Calculated properties

## Ra$_{2}$Fe$_{2}$OSe$_{2}$F$_{2}$ (I4/mmm)
r2SCAN meta-GGA results
hull distance: 56 meV atom⁻¹
energy of cohesion: 4.67 eV per atom
D$_{calc}$: 7.10 g/cc
spin-orbit-corrected formation energy per atom: -2.230 eV per atom